First-principles data

Q: What does HSE06 on r2SCAN geometries give for the Lomer dislocation in cubic BP (F-43m) (Burgers vector 1/2⟨110⟩, line along ⟨110⟩, glide plane (001), core structure: 5/7 ring, dipole array with cores 15 Å apart) (remark: not checked against measurements; the crystal between the cell's cores is strongly sheared)?
A: The line energy (core and elastic parts, mean of the B and P cores) is 1.997 eV/Å.

Task: estimate the DFT (r2SCAN) result for an In atom (bonded to 6 O; 2.54 Å from the defect) at interstitial H (charge +1; as a hydroxyl; nearest metals In at 2.5 Å, In at 2.7 Å, Ga at 2.7 Å, Ga at 2.9 Å and In at 3.1 Å) in InGaZnO4 in the amorphous phase (remark: such values missed their lab check, which had only other elements; a learned potential made the glass).
Answer: quadrupole coupling C_Q of ¹¹⁵In 110 MHz and field-gradient asymmetry η 0.82

Task: estimate the rev-vdW-DF2 result for SiCl adsorbed on Si-terminated TaSi2(10-12).
Answer: net Bader charge on the adsorbate -0.33 e, work function change on adsorption (one adsorbate per 1.53 nm²) 0.10 eV and highest harmonic wavenumber of the adsorbate 521 cm-1

Task: estimate the r2SCAN+rVV10 result for the etch reaction ZnO(s) + 2 HCl(g) + 2 PMe3(g) → ZnCl2(PMe3)2(g) + H2O(g) of solid ZnO (P63mc).
Answer: overall reaction energy per atom removed -2.13 eV

Task: estimate the CCSD(T)//ωB97X-D3(BJ) result for the gas-phase dissociative electron attachment e⁻ + CH2Cl → CH2⁻ + Cl (remark: not checked against measurements).
Answer: thermochemical threshold energy at 0 K 3.35 eV

Task: estimate the r2SCAN+rVV10 result for Se-substitutional Cl in freestanding ML 1T-HfSe2.
Answer: most stable charge with Fermi level in mid gap 1 e

Q: What does PBE0-D3(BJ)//ωB97X-D3(BJ) give for the gas-phase ligand exchange ScCp2Cl + AlH3 → ScHCp2 + AlH2Cl (remark: not checked against measurements)?
A: The reaction enthalpy at 298 K is 53.9 kJ/mol.

Q: What does ωB97M-V with measured sublimation enthalpies and rev-vdW-DF2's formation energy of the solid give for the reaction Ni(iPr-amd)2(g) + 2 SiH3CH3(g) → NiSi2(s) + 2 CH3CH(CH3)NCCH2(g) + 2 CH3CN(g) + 2 C2H2(g) + 9 H2(g) (iPr-amd: N,N'-diisopropylacetamidinate) (remark: this method missed its lab check)?
A: The reaction enthalpy at 298 K is 9.94 eV.

Task: estimate the DFT (r2SCAN) result for a nitrogen-for-phosphorus substitution complexed with an oxygen-for-phosphorus substitution in cubic InP (F-43m) (charge 0, Cs symmetry, local vibrational mode: the 3rd highest of 6, mainly a stretch of In-N).
Answer: share of the mode's kinetic energy (on the defect's N) 0.86, share of the mode's kinetic energy (on the defect's O) 0.05, share of the mode's kinetic energy (on an In 2.27 Å from the defect's N) 0.03 and angle of the motion from a ⟨111⟩ direction (for the defect's N) 5 degrees

Task: estimate the ωB97M-V//PBE0-D3(BJ) result for the gas-phase reaction Zr(MeCp)(OMe)3 → Zr(MeCp)(OMe)2 + OMe (remark: not checked against measurements).
Answer: bond dissociation enthalpy at 298 K 439.4 kJ/mol, Gibbs energy of reaction at 298 K and 1 bar 386 kJ/mol, Gibbs energy of reaction at 500 K and 1 bar 347 kJ/mol and Gibbs energy of reaction at 700 K and 1 bar 309 kJ/mol

Q: What does LC-ωPBE-D3(BJ)/SMD//B3LYP-D4 give for the aqueous cleavage of the Si-O bond of Si(OH)F2-OSiH3 (a cluster model of SiO2) by HF2⁻ (2 further explicit waters, etchant at 1 mol/L, associative path) (remark: this method missed its lab check)?
A: The Gibbs energy of the third intermediate relative to the separated reactants (adduct, 25 °C) is 4.1 kJ/mol, the Gibbs energy of the fourth transition state relative to the separated reactants (Si-O breaks, 25 °C) is 11.3 kJ/mol and the Gibbs energy of the product complex relative to the separated reactants (25 °C) is -9.6 kJ/mol.

Task: estimate the RPBE//rev-vdW-DF2 result for the reaction Mo((CH3)3CN)2(N(CH3)2)2* → Mo((CH3)3CN)2(N(CH3)2)* + N(CH3)2* on Mo(110) precovered with 1.7 N(CH3)2 per nm² (1.75 nm² surface supercell) (remark: the reactant is unbound in this method, so this means little).
Answer: activation barrier from the adsorbed reactant 0.53 eV

Task: estimate the HSE06 ΔSCF on r2SCAN geometries result for C on O's site in rutile SnO2 (P42/mnm) (charge +4, atom: C with 3 O at 1.43 to 1.45 Å and 1 Sn at 2.35 Å, part of the defect) (remark: such values missed their lab check; metastable, as the same atoms form a lower defect; a lower, rearranged state exists).
Answer: core-level C 1s binding-energy shift (relative to C on O's site at charge +2) 1.02 eV

Task: estimate the ωB97M-V//ωB97X-D3(BJ) result for the gas-phase dissociation RhCp(N2)⁺ → Rh(N2)⁺ + Cp (remark: not checked against measurements; far from the other functionals).
Answer: dissociation energy at 0 K 3.75 eV

Task: estimate the a mean-field microkinetic model on rev-vdW-DF2 (worse than guessing on published processes) result for thermal ALD of RuAl on Al-terminated RuAl(100) from Ru(dmbd)(CO)3, then Al(CH3)2Cl, then H2 (doses: 10 Pa for 2 s then 100 Pa for 10 s then 100 Pa for 10 s, with 5 s purges, dmbd: 2,3-dimethylbutadiene) (remark: this model missed its lab check; growth from the precursor alone may be false; the model has no sink for the precursor's carbon, so any that stays limits growth; no growth of RuAl, with solid C favoured; that may be false, as this functional puts deposition too far uphill; not yet steady).
Answer: net Al growth per cycle (200 °C) 0.0069 atoms/nm² and net Ru growth per cycle (200 °C) 0.00 atoms/nm²

Q: What does transition-state theory on HSE06-D3(BJ)//r2SCAN+rVV10 give for MoCl5 adsorbed on a full inhibitor layer of trichloro(propyl)silane (bound by Si(nPr)Cl3 + H* → SiC3H7Cl2* + HCl; 2.7 per nm²), less one molecule per cell, on amorphous Al2O3 with 7.2 OH per nm² (1.11 nm² cell, gas at 10 Pa) (remark: not checked against measurements; one patch of a glass that a learned potential made; the slab has a lower form; with estimated vibrations)?
A: The log10 of the equilibrium fractional coverage by the intact molecule, ignoring reactions (400 °C) is -2.8.

Q: What does one-shot HSE06 on r2SCAN+rVV10 orbitals and geometries give for a free-standing (111) film of 5 cation layers cut from monoclinic (P21/c) HfO2 (with 3 NH3 taken up on each face per 49 Å² cell) (remark: not checked against measurements; sensitive to the arrangement of H; the k-mesh can miss a band edge)?
A: The electron affinity (from the bulk band edge, mean of both faces) is -0.55 eV.

Q: What does DFT (r2SCAN) give for Fe on an interstitial site at the Shockley partial with a 90° angle between Burgers vector and dislocation line in cubic Si (Fd-3m) (Burgers vector 1/6⟨112⟩, line along ⟨110⟩, glide plane (111), core structure: glide set, with the single-period reconstruction, one defect per 15.4 Å of line)?
A: The distance from Fe to its nearest atom (at the core, charge +1) is 2.37 Å, the Löwdin charge of Fe (at the core, charge +1) is 0.78 e, the Hirshfeld moment of Fe (at the core, charge +1) is 2.56 μB, the distance of its best site from the core's centre (charge +1) is 0.9 Å and the excess Voronoi volume of its best site in the clean core (charge +1) is 1.8 %.

Task: estimate the r2SCAN+rVV10 result for polar orthorhombic (Pca21) ZrO2 with Gd on 6.25% of the cation sites and compensating vacancies on 1.56% of the O sites ((111) film at -1% biaxial strain, one quasi-random Zr30Gd2O63 cell, single domain, axis 1 the long one and 3 along the polarization as counted from fluorite) (remark: not checked against measurements).
Answer: elastic constant C11 367 GPa, elastic constant C22 386 GPa, elastic constant C33 390 GPa, elastic constant C23 138 GPa, elastic constant C13 128 GPa and elastic constant C12 161 GPa

Task: estimate the HSE06 on r2SCAN geometries result for an O atom (bonded to 4 In; 3.17 Å from the defect) at an O vacancy holding two H (charge +2; as one H on metal and a hydroxyl; the missing O was bonded to 3 In; nearest metals In at 2.0 Å, In at 2.2 Å, In at 2.2 Å, Ga at 3.0 Å and Zn at 3.1 Å) in amorphous In-Ga-Zn oxide (In:Ga:Zn = 4:2:3) (remark: such values missed their lab check; a learned potential made the glass).
Answer: quadrupole coupling C_Q of ¹⁷O 2.93 MHz

Q: What does harmonic transition-state theory on optB88-vdW//rev-vdW-DF2 give for the reaction Al(CH3CH(CH2)CH3)(EtCp)* → Al(CH3CH(CH2)CH3)* + (EtCp)* on Al/Ni-terminated NiAl(110) (remark: the same calculation in rev-vdW-DF2 missed its lab check on barriers)?
A: The log10 of the forward rate constant in s⁻¹ (200 °C) is 6.7, the log10 of the forward rate constant in s⁻¹ (300 °C) is 7.7, the log10 of the forward rate constant in s⁻¹ (400 °C) is 8.4 and the log10 of the backward rate constant in s⁻¹ (300 °C, per site at unit coverages) is 9.6.

Task: estimate the r2SCAN-D4//PBE0-D3(BJ) result for the gas-phase reaction BCl2(NHMe) → BCl2 + NHMe (remark: not checked against measurements).
Answer: bond dissociation enthalpy at 298 K 510.1 kJ/mol

Task: estimate the harmonic transition-state theory on RPBE//rev-vdW-DF2 result for the loss of one H atom from adsorbed CH3NHCCH to the Al/Co-terminated CoAl(110) surface, leaving CH3NCCH* and H*.
Answer: log10 of the forward rate constant in s⁻¹ (200 °C) 5.2, log10 of the forward rate constant in s⁻¹ (300 °C) 6.5, log10 of the forward rate constant in s⁻¹ (400 °C) 7.4, log10 of the backward rate constant in s⁻¹ (300 °C, per site at unit coverages) 7.0 and log10 of the reaction probability per collision from the gas (300 °C) 0.0

Task: estimate the PBE0-D3(BJ)//ωB97X-D3(BJ) result for the gas-phase dissociative electron attachment e⁻ + RuCp(CO)2 → RuCp(CO)⁻ + CO (remark: not checked against measurements).
Answer: thermochemical threshold energy at 0 K 1.24 eV

Task: estimate the transition-state theory on rev-vdW-DF2//r2SCAN+rVV10 result for tetrakis(dimethylamido)zirconium adsorbed on a full inhibitor layer of (dimethylamino)trimethylsilane (bound by SiMe3(NMe2) + H* → SiC3H9* + C2H7N; 3.0 per nm²) on hydroxylated monoclinic ZrO2(-111), with 4.5 bridging OH per nm² (1.33 nm² cell) (remark: not checked against measurements; with estimated vibrations).
Answer: log10 of the rate constant of molecular desorption in s⁻¹ (150 °C) 12.8

Task: estimate the DFT (r2SCAN) result for N at the coincidence interface of Ir(111) with Ti(0001) (one solute atom per 1.02 nm², matched at 16:13 surface cells, rotated by 13.9°, Ti strained by 2.7% and 2.7%) (remark: this method missed its lab check; an idealized interface, with no sites tried inside the Ti; the interface's composition is only metastable; a lower structure may exist; the conductor would break within itself first).
Answer: Rice-Wang change in the work of separation per solute atom (negative if embrittling) (solute on the Ti fracture surface) -0.99 eV and change in the work of separation per area (solute on the Ti fracture surface) -0.15 J/m²

Task: estimate the PBE0-D3(BJ)//ωB97X-D3(BJ) result for the gas-phase ion-pair formation e⁻ + SiMe(OEt) → SiMe⁺ + OEt⁻ + e⁻ (remark: not checked against measurements).
Answer: thermochemical threshold energy at 0 K 10.09 eV

Task: estimate the ωB97M-V//ωB97X-D3(BJ) result for gaseous C7H9 (SMILES C[CH]C1=CC=CC1) (remark: not checked against measurements).
Answer: adiabatic electron affinity 0.49 eV

Q: What does PBE0-D3(BJ)//ωB97X-D3(BJ) give for the gas-phase dissociative electron attachment e⁻ + GaOI → GaI + O⁻ (remark: not checked against measurements)?
A: The thermochemical threshold energy at 0 K is 1.71 eV.

Q: What does ωB97X-D3(BJ) give for gaseous NbO(OMe)2 (name: dimethoxooxoniobium)?
A: The Hirshfeld charge on the Nb atom is 0.84 e, the Hirshfeld charge on the lone O on the central Nb is -0.45 e, the Hirshfeld charge on each methoxo ligand is -0.20 e, the Hirshfeld spin population on the Nb atom is 0.96, the Hirshfeld spin population on the lone O on the central Nb is 0.01 and the Hirshfeld spin population on each methoxo ligand is 0.01.

Task: estimate the optB88-vdW on rev-vdW-DF2 geometries result for an ordered monolayer of the carboxylic acid C9H18O2 (R-COOH → RCOO* + ½ H2, R = octyl) on bare Co(0001) surface (remark: not checked against measurements; a small difference, which magnifies errors).
Answer: reaction energy per added molecule (on going from 3.81 to 4.76 per nm², negative if favourable) -2.1 eV and reaction energy per added molecule (on going from 4.76 to 5.44 per nm², negative if favourable) -1.6 eV

Q: What does rev-vdW-DF2 give for cyclo[C(CH3)CH2CH2CH2CH2] adsorbed on Si-terminated ZrSi2(021) (axes c < a < b)?
A: The shortest bond from adsorbate C to surface Si is 1.95 Å and the longest C-C bond length within the adsorbate is 1.55 Å.